compound  space group  system  functional  remark  near-Fermi-level density of states (DOS, window half-width ≈ 0.4 eV) [states/eV per atom]
Ag2SnAsSe2S2  P1  2 + 2 superlattice  r2SCAN meta-GGA  doubtful: the cells may differ in a second way, such as a distortion that only some of them made, so their differences needn't come from the stated change  0.333
SrAg2Al  Cmcm  -  r2SCAN meta-GGA  -  0.486
TaNbMo6  P4/mmm  superlattice with 1/1 periodicity  DFT (PBEsol)  -  0.520
bcc titanium  -  -  WC  -  2.296